Simulation summary

| Crystal | Space group | System | Theory | Remark | Result |
|---|---|---|---|---|---|
| reactant-side complex (gas-phase ligand exchange, PtF6 + TiCl4 → PtClF5 + TiCl3F) | - | triplet spin state | r2SCAN-D4//ωB97X-D3(BJ) | not checked against measurements; strong spin-orbit coupling is left out | enthalpy at 298 K relative to the separated reactants -96.0 kJ/mol |
| Si–Br bond cleavage in SiH3-Br by HF in aqueous solution | - | associative attack at 1 molar etchant, with 3 more water molecules included explicitly | ωB97M-V/SMD//B3LYP-D4 | this method missed its lab check; no saddle was found, so a constrained structure stands in for it | electronic energy of the second transition state relative to the separated reactants (Si-Br breaks) -52.5 kJ/mol |
| unsupported (-111) nanosheet comprising 6 cationic layers of m-Hf0.5Zr0.5O2 (P21/c) | - | Hf and Zr in alternate planes, 2×1 cell, bare, doped with 2 Y for Hf and 1 O vacancy per 88 Å² cell, dopants in the second cation layer | PBEsol on r2SCAN+rVV10 geometries | the same calculation in r2SCAN+rVV10 missed its lab check; includes a move of the O vacancy to the surface | segregation energy from the film's middle (negative if favorable) -0.272 eV per Y |
| α-cristobalite SiO2(101) surface with 4.9 single silanol groups per nm² | - | band of the C-C stretch of CH3 bonded to C (mixed with the rock of CH3 bonded to C; the higher in wavenumber of 2 such; one mode per cell) at the reacting site before the step O-Hf(NEtMe)(OH)2* + H2O → O-Hf(OH)3* + HNEtMe (earlier: Hf(NEtMe)4 binds at O-H and loses NEtMe as HNEtMe, then H2O replaces the grafted group's NEtMe with OH, releasing HNEtMe (twice)), 1.6 nm² surface cell | PBEsol | - | mean length of the stretching bonds 1.524 Å |
| Pca2₁ ZrO2 with 12.5% Al on cation sites, compensated by vacancies on 3.12% of O sites | - | (001) layer biaxially strained by +2%, one Zr28Al4O62 quasirandom cell, no configurational averaging | r2SCAN+rVV10 | not checked against measurements; the polar phase is strongly distorted; a more distorted form of the stress-free polar phase is lower; linear only in small fields | mean static permittivity (at fixed strain) 33.3; static permittivity normal to the film (at fixed strain) 45.1; static permittivity along the long axis a (at fixed strain) 22.4; static permittivity along b (at fixed strain) 32.3; static permittivity along the polar axis c (at fixed strain) 45.1 |
| bond cleavage in AlH(CH3)2* yielding Al(CH3)2* and H* on the Al/Sc-terminated (111) facet of Al3Sc decorated with Sc adatoms at 10.3 nm⁻² | - | supercell area of 1.16 nm² | harmonic transition-state theory on r2SCAN+rVV10//rev-vdW-DF2 | the same calculation in rev-vdW-DF2 missed its lab check on clean surfaces' barriers; may include the slab's own magnetism | log10 of the reaction probability per collision from the gas (300 °C) 0.0 |
| W | Im-3m | randomly placed Nb atoms on W sites, 25.0 per 100 lattice sites | PBEsol | - | density of states at the Fermi level 0.42 states/(eV atom) |
| monoclinic ZrO2 | - | N substitutional on O, 3-fold Zr-coordinated O site, mean distance 2.09 Å, total magnetic moment 1 μB for q = 0 and 0 μB for q = -1, metastable configuration for q = -1 | DD-r2SCAN | one charge is never the lowest (negative U); the host also self-traps holes; such values missed their lab check | vertical emission energy if radiative (hole capture at charge -1) 1.32 eV; vertical photoionization energy (hole release from charge 0) 3.70 eV |
| Al2O3 on arsenic-terminated (001) In0.5Ga0.5As | - | O atom (bonded to 3 Al at 1.84 to 1.89 Å; 2.5 Å from the defect's centre; 3.4 Å into the amorphous Al2O3 from the interface) at an O vacancy (charge 0; 1.0 Å into the amorphous Al2O3 from the interface) in a stack | PBEsol ΔSCF on HSE06 geometries | atoms' shifts narrowly missed their lab check; one small model of the interface; the alloy is an ordered stand-in; includes a wider rearrangement of the stack | core-level O 1s binding-energy shift (relative to the same atom without the defect) -0.20 eV; initial-state part of the O 1s shift (relative to the same atom without the defect) -0.01 eV; final-state (screening) part of the O 1s shift (relative to the same atom without the defect) -0.19 eV |
| polar o-Hf0.5Zr0.5O2 with 6.25% of the cations replaced by Ce | - | (001) layer under equibiaxial strain of +3%, one Hf15Zr15Ce2O64 special quasi-random cell, domain-wall-free switching with interchange of spacer and polar sublayers | r2SCAN+rVV10 | - | mean travel of the anions relative to the cations 0.472 Å; effective charge of an anion over its travel -1.80 e |
| gaseous Mo(MeCp)(CO)2 | - | name: dicarbonyl(methylcyclopentadienyl)molybdenum | binary-encounter-Bethe (BEB) theory on Hartree-Fock orbitals with an ωB97M-V threshold | not checked against measurements; its ionization threshold is unsure | total electron-impact ionization cross section at 8 eV 0.157 Å² |
| short-circuited NiSi2(111)/wz-Zn0.67Mg0.33O(0001)/NiSi2(111) heterostructure with each electrode terminated by its Si plane | - | 8 cation planes, ordered alloy with zigzag minority-cation chains, fluorite NiSi2 in-plane strained to the film, abrupt interfaces and one domain | HSE06 band edges on the r2SCAN+rVV10 line-up | this method missed its lab check; carriers spilled into the film in r2SCAN+rVV10, so barriers and fields reflect a pinned band edge, not the interface | electron barrier (interface that the polarization points away from) 0.09 eV; electron barrier (interface that the polarization points toward) 0.10 eV; hole barrier (interface that the polarization points away from) 3.37 eV; hole barrier (interface that the polarization points toward) 3.37 eV |
| Si | Fd-3m | Cr_Si at the extrinsic Frank partial, Burgers vector 1/3⟨111⟩, line along ⟨110⟩, fault plane (111), core structure: 5/7 ring, with every atom fourfold, one defect per 15.4 Å of line | r²SCAN | not checked against measurements | transition level above the bulk valence band (0/-1, in the bulk) 0.77 eV |
| interstitial diffusion of B along the (101) twin boundary of the C54 phase of TiSi2 | - | with a the shortest axis and c the longest | r²SCAN | not checked against measurements | migration barrier (along [010]) 1.97 eV; migration barrier (along [-101]) 1.83 eV; migration barrier in the easiest direction minus the bulk's 0.12 eV; migration barrier in the easiest direction minus the bulk's, plus the segregation energy 0.34 eV |
| one Re atom on free-standing single-layer 1H-MoS2 with a lone substitutional Nb on one Mo position | - | - | HSE06+rVV10 on r2SCAN+rVV10 geometries | not checked against measurements; assumes that the spin changes freely; a lower state that displaces an atom of the sheet isn't counted | barrier to pass through the sheet from its deepest site 2.48 eV |
| gallium zinc oxide (amorphous, 1 Ga per 5 Zn) | - | Zn atom (bonded to 4 O; 3.08 Å from the defect) at an O vacancy holding one H (charge +1; as H on metal; the missing O was bonded to 4 Zn; nearest metals Zn at 1.9 Å, Zn at 2.0 Å, Zn at 2.0 Å, Zn at 2.4 Å and Zn at 3.1 Å) | LAK on r2SCAN geometries | such values missed their lab check; a learned potential made the glass | quadrupole coupling C_Q of ⁶⁷Zn -18.0 MHz |
| bilayer of GaSe-type Ga2SeTe (Se-Ga-Ga-Te from the bottom) on SnSe2 midway between AbC AccA and AbC BaaB stacking | - | bottom-up stacking notation, uppercase anions, strained into a commensurate 1×1 cell | HSE06-D3(BJ) on r2SCAN+rVV10 geometries | not checked against measurements | electrostatic potential step (vacuum above minus below) 369.5 mV |
| Al | Fm-3m | Cu_Al-O_i pair, 108-site supercell, pair separation 3.33 Å, 2 common host neighbors, O coordinated by 4 Al | RPBE on rescaled r2SCAN geometries | not checked against measurements; may not be converged with the k-mesh | binding energy (positive if they attract) 0.012 eV |
| a P vacancy with added H near the interface of Al2O3 on In-terminated InP(001) | - | 2.0 Å into the InP from interface 1, the upper cation-terminated (001) face of InP against Al2O3 | HISS | one site in one model; shallow levels aren't counted; the passivant doesn't stay bonded at the defect; includes a wider rearrangement of the stack; its depth differs with its charge | stable charge with the Fermi level at the VBM of InP 2 e; stable charge with the Fermi level at the CBM of InP 0.00 e |
| amorphous Si44O66 cell representing SiOₓ at x = 1.5 | - | one N2 molecule, at one cell's bottleneck, in a ring of 6 Si and 6 O atoms, centred 2.18 Å from the nearest atom of the undisturbed glass, closest contact N to O 2.58 Å, at the transition state | r2SCAN+rVV10 | the glass is a bond-switching model | Bader charge of the molecule -0.02 e; bond length in the molecule 1.112 Å; largest displacement of an atom of the glass 0.37 Å; strain energy of the glass 0.23 eV |
| RuAl | Pm-3m | Pt randomly substituted for Ru, concentration 24% on the ruthenium sublattice, 11.8 per 100 sites overall | r2SCAN on PBEsol geometries | - | density of states at the Fermi level 0.48 states/(eV atom) |
| baddeleyite-type HfO2 | - | Sr substitutional on Hf paired with an interstitial Cu atom, charge 0, spin 1/2, about C1 symmetry, nucleus: Hf with 7 O at 2.04 to 2.29 Å, 3.77 Å from the atom with the most spin | r2SCAN on HSE06 geometries | hardly checked against measurements for such a metal; the isotropic part lacks core polarization | isotropic ¹⁷⁷Hf hyperfine coupling a 3.92 MHz; axial ¹⁷⁷Hf hyperfine coupling b (A∥ = a + 2b) 0.99 MHz |
| PtAl | P213 | unsupported 1.22-nm-thick nanosheet with (100) faces, made, 10 atomic planes, top and bottom both Al/Pt-terminated, each 0.92 Å from the next Al/Pt layer inward as cut, ordered overlayer of 4.2 N adatoms per nm² on the upper surface | r²SCAN | this method missed its lab check on elements' work functions; the adsorbed layer is unstable against desorbing as molecules | work function (mean of the top and bottom faces) 4.90 eV |
| SiO2/4H-SiC(11-20) interface | - | O atom (bonded to 2 Si at 1.63 Å with an angle of 131°; 2.2 Å from the defect's centre; 0.8 Å into the 4H-SiC from the interface) at a Si vacancy (charge -1; spin moment 1 μB; 2.2 Å into the 4H-SiC from the interface) in a stack | r2SCAN ΔSCF on HSE06 geometries | atoms' shifts narrowly missed their lab check; one small model of the interface; the mean of any spin-split line; includes a wider rearrangement of the stack; atoms move off their sites | core-level O 1s binding-energy shift (relative to the same atom without the defect) -0.74 eV |
| alpha-Al2O3 | - | Cl substitutional on O paired with an Y substitutional on Al, charge +2, spin 1/2, about C1 symmetry, nucleus: O with 4 Al at 1.87 to 2.01 Å, 2.47 Å from the atom with the most spin | r2SCAN on HSE06 geometries | the sign means little, as η is near 1 | quadrupole coupling eQVzz/h of ¹⁷O -0.91 MHz |
| p(2×2) asymmetric-dimer reconstruction of clean Ge(100) | - | surface Ge atom (bonded to 3 Ge, and to C of the adsorbate; 0.4 Å below the adsorbate-free surface's top heavy atom) beside reacted Pt(MeCp)Me3 (split into C8H13Pt (on Ge) and CH3 (on Ge)), θ = 0.78 nm⁻² | r2SCAN ΔSCF on r2SCAN+rVV10 geometries | its lab check passed, but had no case like this; a 3p hole stands in for the 3d one; other products may be lower | core-level Ge 3d5/2 binding energy (from the vacuum level of the adsorbate-free surface, calibrated to one measured line) 33.54 eV; core-level Ge 3d5/2 binding-energy shift (relative to the substrate's own line) -0.26 eV; initial-state part of the Ge 3d5/2 shift (relative to the substrate's own line) -0.40 eV; final-state (screening) part of the Ge 3d5/2 shift (relative to the substrate's own line) 0.14 eV |
| SiO2 on Si0.75Ge0.25(110) pseudomorphic to Si | - | O atom (bonded to 2 Si at 1.61 Å with an angle of 140°; 3.8 Å from the defect's centre; 3.5 Å into the amorphous SiO2 from the interface) at a Si dangling bond (backed by three Si, a centre of the Pb family) with added F (charge 0; 0.3 Å into the Si0.75Ge0.25 from the interface) in a stack | HSE06 ΔSCF | atoms' shifts narrowly missed their lab check; one small model of the interface | core-level O 1s binding-energy shift (relative to the same atom without the defect) -0.08 eV |
| a-Al2O3 on a-SiO2 | - | O atom (bonded to 1 H at 0.96 Å, 1 Si at 1.71 Å and 1 Al at 1.83 Å; bonded to the added H; 0.4 Å into the amorphous Al2O3 from the interface) at an O vacancy with added 2 H (charge +2; 0.4 Å into the amorphous Al2O3 from the interface) in a stack | r2SCAN ΔSCF on HSE06 geometries | atoms' shifts narrowly missed their lab check; one small model of the interface; includes a wider rearrangement of the stack | core-level O 1s binding-energy shift (relative to the same atom without the defect) 2.83 eV |
| GaSb | F-43m | antimony recoil atom, single 13.1 eV recoil along [1 0.08 0.09] in a 144-atom cell at 0 K, 4-fold Ga coordination, launched 55° from the vector to a bonded neighbour, initial line of flight passing 1.6 Å from the Ga atom 4.8 Å ahead | PBEsol on r2SCAN geometries | not checked against measurements | potential energy over the perfect crystal's (at the trajectory's highest frame) 9.31 eV |
| MnCl2(10-14) | - | reaction Mn(CH3COO)* + Cl* → Mn vacancy + MnCl(CH3COO)(g) at a top Mn atom (originally bonded to 5 Cl), 1.58 nm² cell | r2SCAN+rVV10 | not checked against measurements | desorption energy of the etch product 2.94 eV |
| bare MgO(100) | - | reaction Mg* + 2 HCl(g) + 2 THF(g) → Mg vacancy holding 2 H + MgCl2(THF)2(g) at a top Mg atom (originally bonded to 5 O), 1.41 nm² cell | ωB97M-V//r2SCAN+rVV10 | not checked against measurements | overall reaction energy per atom removed -1.39 eV |
| α-quartz GeO2 | - | Hf substitutional on Ge paired with a P substitutional on Ge, defect charge 0, electron spin 1/2, point symmetry ~C1 | DD-PBE0 on HSE06 geometries | this charge is never the stable one | net spin on all the Ge atoms 0.57 electrons; net spin on all the Hf atoms 0.00 electrons; net spin on all the O atoms 0.43 electrons; net spin on all the P atoms 0.00 electrons |